DFT results

PdRuSi4 (space group R-3m), As_Si (10-fold site), 6.25% As by DFT-PBEsol → density of states within about 0.4 eV of the Fermi level 0.328 states/eV per atom
FeCo2NiB2 (space group Cm) by PET-OMat-S (machine-learned potential) → volume 8.8 Å³/atom
N2VW (space group Imm2), Mn_V, 1 in 8 by DFT-PBEsol → density of states within about 0.4 eV of the Fermi level 0.437 states/eV per atom, spin polarisation near the Fermi level 2.35 %, net spin moment of the cell 3.636 μB, largest spin moment on one atom 2.766 μB
diantimony triselenide (Sb2Se3) (space group Pnma), sheet, 1 layer by PBE+D2 → electron affinity 4.35 eV [lab value: Sb2Se3 (Pnma): electron affinity = 4.15 eV]
rutile VO2 (space group P42/mnm), (001) surface, 6.8 Å film by DFT (LDA) → mean distance to the nearest neighbour 1.817 Å, distance between the film's outermost nuclei 5.452 Å, shortest distance between two atoms 1.752 Å
Ge2Si6Ta2VW (space group I4mm) by MACE-MPA-0 (machine-learned potential) → formation energy -0.31 eV/atom
CNH6F (space group R3m), sheet, 3 layers by PBEsol+D3(BJ) (remark: doubtful) → ionization potential 7.78 eV
ordered Sn0.75Si0.25O2 (space group R-3), neutral V_O (next to 3 Sn), 24-atom cell, from the pure elements by MACE-MPA-0 (machine-learned potential) → formation energy 3.24 eV
ordered InP0.5As0.5 (space group R3m), Pb_In (next to 3 As and 1 P), under +3% of biaxial strain in the (0001) plane ({111} on the underlying cubic axes), 1 in 14 by DFT (r2SCAN) (remark: doubtful: it includes the strain energy of another functional's geometry) → substitution energy 1.08 eV
Al2CNTi4 (space group P-3m1) by DFT-PBE → formation energy -0.96 eV/atom
(100)-oriented ordered Ga0.5Al0.5N surface (space group Pmn2_1), 9.5 Å film by HSE06@PBE → calculated band gap 3.59 eV
CdPb3S4 (space group R-3m) by DFT-PBEsol → lattice constant a 4.085 Å, lattice constant c 39.94 Å, density 7.443 g/cm³, mean distance to the nearest neighbour 2.862 Å, shortest distance between two atoms 2.753 Å
ordered LaAl1.5In0.5 (space group Pmm2), Ge_Al (next to 3 Al), 1 in 12 by DFT-PBE → density of states within about 0.4 eV of the Fermi level 0.621 states/eV per atom
(100)-oriented rutile tin(IV) oxide surface (space group P4_2/mnm), 12.1 Å film by MACE-MPA-0 (machine-learned potential) → surface energy 1.14 J/m2
(111)-oriented L12 AuCu3 surface (space group Pm-3m), 6.6 Å film by DFT-PBE → calculated band gap 0.00 eV [lab value: bulk AuCu3 (Pm-3m): band gap = 0 eV (a metal, no gap)]
ordered Ge1.5Si1.5N4 (space group P-6), O_N (next to 1 Ge and 2 Si), 1 in 24 by WC (remark: doubtful: it includes the strain energy of another functional's geometry) → substitution energy 0.02 eV
half-Heusler lithium zinc arsenide by DFT-PBE → hole mass (harmonic mean over directions) 0.102 m_e
(10-10)-oriented C2TiW surface (space group R-3m), 3.5 Å film by DFT (r2SCAN) (remark: doubtful: it includes the strain energy of another functional's geometry) → surface energy 2.84 J/m2
(100)-oriented GePbSSe surface (space group Pmn2_1), 10.2 Å film by revTPSS → electron affinity 3.87 eV
P2TaV (space group C2) by DFT-PBEsol → lattice constant a 4.584 Å, lattice constant b 10.94 Å, lattice constant c 7.200 Å, β of the conventional cell 108.1 °
HfZrSe4 (space group R-3m) by DFT-PBEsol → volume 21.1 Å³/atom
N5Nb2Ta2Ti (space group C2/m) by DFT-PBEsol → density of states within about 0.2 eV of the Fermi level 0.352 states/eV per atom, shear modulus (Hill average) 152.4 GPa, Young's modulus (Hill average) 396.3 GPa
aluminum fluoride oxide (AlOF) (space group Pmmn), sheet, 3 layers by PBE+D3(BJ) → calculated smallest direct gap 5.576 eV
(110)-oriented PbZn surface (space group Pm-3m), 15.5 Å film by RPBE → work function 3.81 eV
Cl4MnZn (space group C2/m), sheet, 2 layers by B3LYP → ionization potential 7.91 eV
Zr2Co6Cu6P7 (space group Pm) by PET-OMat-S (machine-learned potential) → shear modulus (Hill average) 54.88 GPa, Young's modulus (Hill average) 146.2 GPa
In2SeS (space group R3m), Te substituting for S, 1 in 7 by DFT (LDA) (remark: doubtful: it includes the strain energy of another functional's geometry) → substitution energy 0.77 eV
MgSi (space group P-1), Zn_Mg (site 2 of 3), 1 in 18 by DFT-PBE (remark: doubtful: it includes the strain energy of another functional's geometry) → substitution energy 0.47 eV
(100)-oriented OsSSn surface (space group Pmn2_1), 7.6 Å film by DFT-PBEsol → electron affinity 4.37 eV
Ga4TeSeS2 (space group P3m1), neutral Te interstitial, 32-atom cell by hybrid DFT (HSE06) → calculated widest gap near the Fermi level 0.784 eV, calculated gap between filled and empty levels 0.784 eV
ordered Hf0.75Zr0.25S1.25Se0.75 (space group Cm), Sc_Hf (next to 4 S and 2 Se), 1 in 6 by PBE+D3(BJ) (remark: doubtful) → substitution energy 0.20 eV
(110)-oriented B2 AgSc surface, 7.2 Å film by DFT-PBEsol → mean distance to the nearest neighbour 2.859 Å, distance between the film's outermost nuclei 4.769 Å, shortest distance between two atoms 2.796 Å